## Ba$_3$O$_9$SnTi$_2$ [Cmm2]
DFT (PBE) results
remark: doubtful: it includes the strain energy of another functional's geometry
ΔE$_f$: -2.7 eV atom⁻¹

## LaNaO$_6$Zr$_2$ [Amm2]
DFT (PBE) results
remark: doubtful: it includes the strain energy of another functional's geometry
ΔE$_f$: -3.1 eV atom⁻¹